PBEsol+DMFT gives the (10-10) surface of CrFe3Sb4 in P-3m1 (6.8 Å film) a maximum PM-phase persistent d-shell moment of 3.580 Bohr magnetons and a largest equal-time local magnetic moment of any d shell of 3.791 Bohr magnetons.

PBEsol+DMFT gives AlNi5Se2 in I4/mmm a maximum PM-phase persistent d-shell moment of 0.090 Bohr magnetons, a largest equal-time local magnetic moment of any d shell of 1.021 Bohr magnetons and a mass enhancement m*/m of 1.390.